First-principles data

TiN, In substituting for Ti complexed with a vacant Ti site, in the most stable geometry along its diffusion pathway by GGA-PBEsol (remark: a rival form or path lies close; not checked against measurements) -> algebraically smallest eigenvalue of P$_{ij}$, the elastic dipole tensor (positive if the crystal expands) 6.1 eV, intermediate eigenvalue of the elastic dipole tensor (positive for lattice expansion) 6.3 eV, elastic dipole tensor, max. principal value (> 0 for expansion) 9.1 eV
monoclinic HfO2 (P21/c), interstitial Hf, in its lowest form at each charge by HSE (remark: not checked against measurements) -> lowest of the three principal elastic dipole components, charge +2, Fermi level pinned to the VBM (positive = lattice dilation) 10.9 eV, intermediate principal value of the force dipole tensor (elastic dipole, positive for dilation of the crystal) in the +2 charge state, E$_F$ at the valence band top 24.6 eV, most positive principal value of the elastic dipole tensor for charge state +2, Fermi level pinned at the VBM (positive for an expansive defect) 25.6 eV
alpha-quartz SiO2 (P3221), interstitial B, in its lowest form at each charge by DD-r²SCAN (remark: not checked against measurements) -> lowest of the three principal elastic dipole components, charge +1, Fermi level pinned to the VBM (positive = lattice dilation) -11.3 eV, intermediate principal value of the force dipole tensor (elastic dipole, positive for dilation of the crystal) in the +1 charge state, E$_F$ at the valence band top 3.4 eV, most positive principal value of the elastic dipole tensor for charge state +1, Fermi level pinned at the VBM (positive for an expansive defect) 22.8 eV
Si, substitutional As dopant complexed with a C interstitial defect, most stable configuration of each charge state by r²SCAN -> lowest of the three principal elastic dipole components, charge -1, Fermi level pinned to the VBM (positive = lattice dilation) -5.5 eV, intermediate principal value of the force dipole tensor (elastic dipole, positive for dilation of the crystal) in the -1 charge state, E$_F$ at the valence band top 1.7 eV, most positive principal value of the elastic dipole tensor for charge state -1, Fermi level pinned at the VBM (positive for an expansive defect) 16.1 eV
InGaZnO$_4$ (P2/m), vacant In site, cations ordered, energetically most favourable configuration at each charge by HSEsol (remark: a doubtful state; the supercell may bias an open shell's anisotropy; not checked against measurements) -> lowest principal elastic dipole moment at charge 0 (positive sign: defect expands the lattice) 0.9 eV, intermediate eigenvalue of the elastic dipole tensor in charge state 0 (positive for lattice expansion) 4.0 eV, elastic dipole tensor, max. principal value (q = 0, > 0 for expansion) 13.2 eV
α-Al$_2$O$_3$, W interstitial defect, most stable configuration of each charge state by DD-r²SCAN (remark: the same atoms are lower as another defect; a doubtful state; not checked against measurements) -> lowest of the three principal elastic dipole components, charge +4, Fermi level pinned to the VBM (positive = lattice dilation) 28.2 eV, intermediate principal value of the force dipole tensor (elastic dipole, positive for dilation of the crystal) in the +4 charge state, E$_F$ at the valence band top 28.2 eV, most positive principal value of the elastic dipole tensor for charge state +4, Fermi level pinned at the VBM (positive for an expansive defect) 68.0 eV
CuAu-I ordered InGaAs$_2$, Cu substituting for Ga, alloy with ordered site occupancies, energetically preferred defect structure taken separately for each charge by HSE (remark: not checked against measurements) -> lowest of the three principal elastic dipole components, charge -1, Fermi level pinned to the VBM (positive = lattice dilation) -3.5 eV, intermediate principal value of the force dipole tensor (elastic dipole, positive for dilation of the crystal) in the -1 charge state, E$_F$ at the valence band top -1.5 eV, most positive principal value of the elastic dipole tensor for charge state -1, Fermi level pinned at the VBM (positive for an expansive defect) -1.5 eV
zinc-blende GaAs (F-43m), vacancy of As, in its lowest form at each charge by DD-r²SCAN -> lowest of the three principal elastic dipole components, charge +1, Fermi level pinned to the VBM (positive = lattice dilation) -9.9 eV, intermediate principal value of the force dipole tensor (elastic dipole, positive for dilation of the crystal) in the +1 charge state, E$_F$ at the valence band top -0.8 eV, most positive principal value of the elastic dipole tensor for charge state +1, Fermi level pinned at the VBM (positive for an expansive defect) 0.7 eV
theta-CuAl$_2$ (I4/mcm), vacant Al site by r²SCAN (remark: not checked against measurements) -> algebraically smallest eigenvalue of P$_{ij}$, the elastic dipole tensor (positive if the crystal expands) -4.5 eV, intermediate eigenvalue of the elastic dipole tensor (positive for lattice expansion) -3.6 eV, elastic dipole tensor, max. principal value (> 0 for expansion) 0.0 eV
Rh, In-vacancy complex, in the most stable geometry along its diffusion pathway by RPBE (remark: the same calculation in PBEsol missed its lab check) -> algebraically smallest eigenvalue of P$_{ij}$, the elastic dipole tensor (positive if the crystal expands) -0.4 eV, intermediate eigenvalue of the elastic dipole tensor (positive for lattice expansion) 2.0 eV, elastic dipole tensor, max. principal value (> 0 for expansion) 3.4 eV
HfZrO$_4$ (Pc), H interstitial defect complexed with an O interstitial, alloy with ordered site occupancies, energetically preferred defect structure taken separately for each charge by r²SCAN (remark: not checked against measurements) -> lowest of the three principal elastic dipole components, charge -3, Fermi level pinned to the VBM (positive = lattice dilation) 2.0 eV, intermediate principal value of the force dipole tensor (elastic dipole, positive for dilation of the crystal) in the -3 charge state, E$_F$ at the valence band top 17.6 eV, most positive principal value of the elastic dipole tensor for charge state -3, Fermi level pinned at the VBM (positive for an expansive defect) 27.2 eV
L12 Al$_3$Sc, Ti substituting for Al by r²SCAN (remark: not checked against measurements) -> algebraically smallest eigenvalue of P$_{ij}$, the elastic dipole tensor (positive if the crystal expands) 2.2 eV, intermediate eigenvalue of the elastic dipole tensor (positive for lattice expansion) 2.2 eV, elastic dipole tensor, max. principal value (> 0 for expansion) 6.2 eV
wurtzite GaN (P63mc), Ca on Ga's site next to a vacancy of Ga, in the lowest form on its migration path by r²SCAN (remark: the pair may not be bound; a rival form or path lies close; not checked against measurements) -> lowest of the three principal elastic dipole components, charge -4, Fermi level pinned to the VBM (positive = lattice dilation) 16.8 eV, intermediate principal value of the force dipole tensor (elastic dipole, positive for dilation of the crystal) in the -4 charge state, E$_F$ at the valence band top 18.0 eV, most positive principal value of the elastic dipole tensor for charge state -4, Fermi level pinned at the VBM (positive for an expansive defect) 24.7 eV
β-Ga$_2$O$_3$ (C2/m), C substituting for O complexed with Ti substituting for Ga, most stable configuration of each charge state by DD-r²SCAN (remark: the pair may not be bound; not checked against measurements) -> lowest of the three principal elastic dipole components, charge +3, Fermi level pinned to the VBM (positive = lattice dilation) 1.3 eV, intermediate principal value of the force dipole tensor (elastic dipole, positive for dilation of the crystal) in the +3 charge state, E$_F$ at the valence band top 11.7 eV, most positive principal value of the elastic dipole tensor for charge state +3, Fermi level pinned at the VBM (positive for an expansive defect) 21.4 eV
rutile SnO$_2$, N substituting for O complexed with a H interstitial defect, most stable configuration of each charge state by HSE (remark: not checked against measurements) -> lowest principal elastic dipole moment at charge 0 (positive sign: defect expands the lattice) 2.9 eV, intermediate eigenvalue of the elastic dipole tensor in charge state 0 (positive for lattice expansion) 4.1 eV, elastic dipole tensor, max. principal value (q = 0, > 0 for expansion) 6.5 eV
Ge, substitutional Cu dopant, most stable configuration of each charge state by HSE (remark: the spin is unsure) -> lowest of the three principal elastic dipole components, charge -1, Fermi level pinned to the VBM (positive = lattice dilation) -9.0 eV, intermediate principal value of the force dipole tensor (elastic dipole, positive for dilation of the crystal) in the -1 charge state, E$_F$ at the valence band top 2.0 eV, most positive principal value of the elastic dipole tensor for charge state -1, Fermi level pinned at the VBM (positive for an expansive defect) 2.0 eV